First-principles data

crystal, symmetry, system, theory, remark, result
ZrO2 in the tetragonal P42/nmc phase with 3.12% anion-site N substitution and compensating vacancies on 1.56% of the O sites, -, "clamped to the polar phase's (001) plane at 0% biaxial strain, in its own lowest orientation, Zr32O61N2 cell", r2SCAN+rVV10, -, density ρ 6.011 g/cm^3; effective frequency of the polar phonons 215 cm-1
gas-phase dissociative electron attachment e⁻ + ZnF(acac) → Zn(acac)⁻ + F, -, acac: acetylacetonato, r2SCAN-D4//ωB97X-D3(BJ), not checked against measurements, thermodynamic threshold (T = 0 K) 4.00 eV
amorphous SiO2 with 4.1 OH per nm², -, "tetrakis(ethylmethylamido)hafnium adsorbed, 1.45 nm² cell", ωB97M-V//r2SCAN+rVV10, not checked against measurements; one patch of a glass that a learned potential made; the slab has a lower form, "adsorption energy of the intact molecule, negative when bound -1.38 eV"
gas-phase dissociative electron attachment e⁻ + SH(NMe2) → S(NMe2) + H⁻, -, -, B2GP-PLYP-D3(BJ)//ωB97X-D3(BJ), not checked against measurements, thermodynamic threshold (T = 0 K) 2.29 eV
amorphous InGaZnO_x (In/Ga/Zn molar ratio 3/1/2), -, "In atom (with a share of the trapped electrons; neighbours O at 2.16, 2.23, 2.24, 2.31 and 2.34 Å; nearest metal In at 2.96 Å; 2.6 Å from the defect) at interstitial H (charge -1; as a hydroxyl; nearest metals Zn at 2.4 Å, Zn at 2.4 Å, In at 2.6 Å, In at 2.7 Å and In at 2.9 Å)", DFT (r2SCAN), "such values missed their lab check, which had only other elements; a learned potential made the glass; the structure isn't a minimum in HSE06; it may ionize in a larger cell; metals trap two of the electrons, and in HSE06 such forms are almost never as stable as charge +1; includes a lasting rearrangement of the glass", quadrupole coupling constant C_Q of ¹¹⁵In -93 MHz; quadrupole asymmetry parameter η 0.78
Mn at the Σ17 (410)[001] symmetric tilt grain boundary in fcc Cu, -, "substituting for Cu, 1.26 solute atoms per nm²", LDA + Landauer transport, the same calculation in r2SCAN missed its lab check on pure metals' clean boundaries; the functionals differ widely on the added resistance; what a magnetic solute adds depends strongly on the functional; may not be converged, spin-up areal resistance 0.263 fΩ m²; spin-down channel area-specific resistance 0.393 fΩ m²
Mo–O bond-breaking step in the wet etching of MoO3 (modeled by the MoO2(OH)-OMoO2OH cluster) by CH3COOH(aq), -, "3 further explicit waters, etchant at 1 mol/L, an alternative to the lowest path found, a path on which the metal first binds the new group", ωB97M-V/C-PCM//B3LYP-D4, "this method missed its lab check; the metal has fewer neighbors than in many solids, so may react far more easily than its film; the metal may hold too few waters; ωB97M-V's barriers on metals are below measured ones; forms with a further bridge, which can be much lower, were left out", activation free energy at 25 °C (largest rise from the reactants or any earlier minimum) 97.6 kJ mol⁻¹
a-Al2O3 with OH coverage of 7.2 nm⁻², -, "C atom (bonded to H and 2 C; C-C 1.38 to 1.43 Å; one of 4 alike) of intact adsorbed MgCp2, coverage 0.90 per nm²", r2SCAN on r2SCAN+rVV10 geometries, "one small patch, and a learned potential made the glass; the surface is metastable, as it has a lower form; partly dissociated, with a bond stretched by over 18%; a bond of the surface opens", ground-state partial charge on C from Bader analysis -0.11 e; Bader charge of C with the core hole (hole charge included) -1.25 e; Bader electron gain ΔN of the adsorbate in response to core ionization (overestimates the transferred charge) 0.13; CLS_max − CLS_min for C 1s over like atoms (initial state) 0.20 eV
a free-standing (011) film of 8 cation layers cut from polar orthorhombic (Pca21) ZrO2, -, "polar axis c, with 3 HF taken up on each face per 38 Å² cell", r2SCAN+rVV10, not checked against measurements, average bond length d_avg in cation layer 7 counted from the face on the positive side of the polarization 2.138 Å; average bond length d_avg in cation layer 8 counted from the face on the positive side of the polarization 2.097 Å
tetragonal AlTi, No. 123, "L10 structure, in tension along [001], other stresses relaxed", DFT (r2SCAN), -, "lowest phonon frequency at 12.5% tensile strain (small-supercell wavevectors, translational modes excluded, negative if imaginary) 0.30 THz; lowest phonon frequency at 17.5% tensile strain (small-supercell wavevectors, translational modes excluded, negative if imaginary) 2.31 THz"
amorphous InGaZnO_x (In/Ga/Zn molar ratio 2/1/1), -, "In atom (bonded to 4 O; 3.50 Å from the defect) at interstitial H (charge -1; as H on metal; nearest metals In at 1.9 Å, In at 1.9 Å, In at 2.9 Å, Zn at 3.3 Å and Ga at 3.4 Å)", LAK on r2SCAN geometries, "such values missed their lab check, which had only other elements; a learned potential made the glass; usually not the lowest form at this charge", quadrupole coupling constant C_Q of ¹¹⁵In -309 MHz
amorphous In-Ga-Zn oxide (In:Ga:Zn = 1:3:6), -, "O atom (bonded to 4 Zn at 1.91 to 2.21 Å), defect-free, quenched sample 1", HSE06 on r2SCAN geometries, such values missed their lab check; a learned potential made the glass, oxygen-17 quadrupolar coupling C_Q 3.27 MHz
neutral B atom interacting with a neutral Ir atom in vacuum, -, "lowest electronic state found, relative to the separate atoms", scalar-relativistic ωB97M-V, "not checked against measurements; lacks spin-orbit coupling, which matters here", interaction potential at an internuclear distance of 1.3 Å 1.893 eV; interaction potential at an internuclear distance of 1.4 Å -1.714 eV; interaction potential at an internuclear distance of 1.5 Å -3.678 eV
amorphous MoO3 slab model of molybdenum native oxide with 4.1 OH/nm² compared to an amorphous SiO2 slab with 4.1 OH/nm², -, "initial uptake of MoCl5 after the inhibitor 3-hexyne (100 Pa; a layer with a one-molecule gap in each cell wherever it stays), precursor at 10 Pa", transition-state theory on rev-vdW-DF2//r2SCAN+rVV10 (no better than guessing on published processes), "this method missed its lab check on sticking probabilities; first steps on ideal surfaces, not a film's selectivity; one patch of a glass that a learned potential made; the limits are for a further step that takes 1 s or no time; the slab has a lower form; this approach missed its lab check on selectivity; uptake on SiO2 may be too low; uptake on oxidised Mo is rough", lower limit of log10 of the uptake rate on oxidised Mo over that on SiO2 at 250 °C -1.5; lower limit of log10 of the uptake rate on oxidised Mo over that on SiO2 at 400 °C -1.1; lower limit of log10 of the uptake rate on oxidised Mo over that on SiO2 at 550 °C -0.9; upper bound of the log10 uptake-rate ratio of oxidised Mo to SiO2 at 250 °C 1.9; upper bound of the log10 uptake-rate ratio of oxidised Mo to SiO2 at 400 °C 2.2; upper bound of the log10 uptake-rate ratio of oxidised Mo to SiO2 at 550 °C 2.0
"magnesium-doped ZrO2 in the polar Pca2_1 phase, Mg on 3.12% of cation sites with compensating V_O on 1.56% of O sites", -, "stress-free, one quasi-random Zr31MgO63 cell, single domain, axis 1 the long one and 3 along the polarization as counted from fluorite", r2SCAN+rVV10, -, clamped-ion contribution to the piezoelectric constant e33 0.62 C/m2; e33 (internal-strain contribution) -2.09 C/m2; clamped-ion elastic stiffness C33 418 GPa
180° ferroelectric domain wall lying in the (11-20) plane of wurtzite ZnS, -, "the armchair inversion boundary, at -4% biaxial strain across the polar axis", r2SCAN+rVV10, -, average bond length of Zn in the domain interior 2.287 Å; mean bond length d_av of Zn in the domain-wall layer 2.279 Å; mean Zn bond length at the transition state for domain-wall motion 2.270 Å